Task: estimate the DFT-r2SCAN result for Pd2Te (Pnma, No. 62).
Answer: hyperbolic window width 0.00 eV